* Sn atom at the [11̄00]-axis symmetric tilt grain boundary on the (112̄3) plane of hcp Ru, one impurity atom per 0.83 nm²: r2SCAN (remark: only its sign was checked against measurements; the host has moments that may be an artifact) Rice-Wang change in the work of separation per solute atom (negative if embrittling) (solute at its most stable site on either fracture surface) -1.78 eV, change in the work of separation per area (solute at its most stable site on either fracture surface) -0.34 J/m²
* Al(CH₃)₃* → Al(CH₃)₂* + CH₃* on Mo(110) precovered with 6.2 O atoms/nm², surface cell area 1.12 nm²: rev-vdW-DF2 Al-C distance in the transition state (breaking bond) 2.58 Å, magnitude of the transition state's imaginary frequency (rigid slab) 135 cm-1, net Bader charge on the adsorbate in the transition state -0.02 e, zero-point correction to the forward barrier -0.02 eV
* a-InGaZnO (In:Ga:Zn = 5:1:6), In atom (bonded to 5 O; 3.93 Å from the defect) at an O vacancy (charge +2; the missing O was bonded to 1 In, 1 Ga and 2 Zn; nearest metals Zn at 1.9 Å, Zn at 2.2 Å, Ga at 2.4 Å, In at 2.6 Å and Zn at 3.1 Å): r2SCAN (remark: not checked against measurements; a learned potential made the glass; without the cell's charged background, about 0.2 eV higher per unit of positive charge; with the core hole its sign may differ) initial-state In 1s binding-energy shift (relative to its element's mean in the defect-free film) -0.11 eV, initial-state In 1s binding-energy shift (relative to the same atom without the defect) -0.27 eV
* M-phase (P21/c) ZrO₂ (1̄11) film with 6 layers of metal ions and vacuum on both sides, unpassivated slab, 1 Sn in place of Zr per 44 Å² in-plane cell, dopants in the innermost layers: r2SCAN+rVV10 (remark: not checked against measurements; the k-mesh can miss a band edge) ionisation energy (mean of both faces) 6.85 eV, electron affinity (mean of both faces) 3.15 eV, calculated band gap (counting any surface states) 3.7 eV
* the reaction (CH3)2NNH2* → CH3N(CH2)NH2* + H* on Ir(111) precovered with 1.9 (EtCp) per nm², 1.61 nm² cell: rev-vdW-DF2 (remark: this method missed its lab check on clean surfaces' barriers) activation barrier from the adsorbed reactant 0.71 eV
* amorphous ternary oxide containing gallium and zinc in a mole ratio of 2 to 1, O atom (bonded to 3 Ga; 3.81 Å from the defect) at interstitial H (charge -1; as a hydroxyl; nearest metals Ga at 2.4 Å, Zn at 2.5 Å, Zn at 3.1 Å, Ga at 3.1 Å and Zn at 3.2 Å): r2SCAN (remark: not checked against measurements; a learned potential made the glass; it may ionize in a larger cell; metals trap two of the electrons; without the cell's charged background, about 0.2 eV higher per unit of positive charge; with the core hole its sign may differ) initial-state O 1s binding-energy shift (relative to its element's mean in the defect-free film) -0.07 eV, initial-state O 1s binding-energy shift (relative to the same atom without the defect) -0.49 eV
* amorphous ternary oxide containing indium and zinc in a mole ratio of 5 to 1, In atom (bonded to 6 O at 2.05 to 2.33 Å), pristine structure from quench run 7: r2SCAN with semicore states (remark: such values missed their lab check, which had only other elements; a learned potential made the glass; the sign means little, as η is near 1) quadrupole coupling C_Q of ¹¹⁵In -173 MHz
* a-InGaZnO (In:Ga:Zn = 1:4:1), Ga atom (with a share of the trapped electrons; neighbours O at 1.95, 2.01, 2.03 and 2.07 Å; nearest metal Ga at 2.54 Å; 1.68 Å from the defect) at an O vacancy (charge 0; the missing O was bonded to 2 Ga; nearest metals Ga at 1.7 Å, Ga at 1.7 Å, Zn at 2.7 Å, Ga at 2.9 Å and Zn at 3.1 Å): HSE06 ΔSCF on r2SCAN geometries (remark: not checked against measurements; a learned potential made the glass) core-level Ga 2p binding-energy shift (relative to its element's mean in the defect-free film) -0.29 eV
* Ga₂O₃ (amorphous), Ga atom (bonded to 4 O at 1.79 to 1.89 Å) (the higher in coupling of 2 such), pristine structure from quench run 6: LAK on r2SCAN geometries (remark: such values missed their lab check; a learned potential made the glass) quadrupole coupling C_Q of ⁷¹Ga 11.8 MHz
* gas-phase conversion of Ti(OH)₂F₂ to Ti(OH)₃F via protonolysis by H₂O with release of HF: CCSD(T)//ωB97X-D3(BJ) (remark: the same calculation in ωB97M-V missed its lab check on activation energies; the saddle lies below the separated products; its basis overbinds saddles with such heavy atoms, so the barrier is probably too low) activation enthalpy at 298 K (from separated reactants, singlet path) 25.9 kJ/mol
* shorted metal-ferroelectric-metal structure of Pca2_1 ZrO₂(001) with Mo(110) as top and bottom electrodes, 8 cation layers thick, bcc Mo strained to match the film, single domain with abrupt interfaces, polarization relative to cubic fluorite: r2SCAN+rVV10 (remark: this method missed its lab check; includes any change in the interface's bonding) change in the electron barrier on polarization switching (pointing away from the electrode minus toward it) 0.03 eV, effective screening length 0.002 Å
* (101)-oriented alpha-cristobalite SiO₂ with 4.9 Q3 Si-OH surface sites per nm², band of the O-H stretch of weakly hydrogen-bonded OH bonded to Si (the lower in wavenumber of 2 such; one mode per cell) at the reacting site before the step O-H* + Hf(MeCp)2Me(OMe) → O-Hf(MeCp)2(OMe)* + CH4, cell area 1.6 nm²: PBEsol (remark: such values missed their lab check in r2SCAN+rVV10) harmonic wavenumber 3493 cm-1
* gaseous LiBr, name: lithium bromide: G0W0@ωB97X-D3(BJ)//ωB97X-D3(BJ) binding energy of occupied level 1 (counted from the highest, with levels of like energy grouped) 9.2 eV
* β-Si₃N₄(101̄0) surface bearing 4.5 NH₂ and 4.5 NH per nm², with 3.0 HF per nm² adsorbed, 1.32 nm² surface cell: r2SCAN+rVV10 mean Bader charge (added H bonded to 1 N) 0.38 e, mean H-N bond length (added H bonded to 1 N) 1.017 Å
* Ta at the Σ27 (115)[1-10] symmetric tilt grain boundary in fcc Cu, one solute atom per 1.00 nm²: r2SCAN (remark: not checked against measurements) free-surface segregation energy from a substitutional site in bulk Cu (negative if bound) (solute at its most stable site on either fracture surface) -0.25 eV
* a 4-layer stack of GaSe in AbbA CaaC AbbA BaaB stacking, sites lettered from the bottom, anions in capitals: rev-vdW-DF2 (remark: not checked against measurements) lattice constant (fixed at the lone layer's) 3.783 Å, electrostatic potential step (vacuum above minus below) -0.2 mV, out-of-plane 2D polarization (positive upward) -0.002 pC/m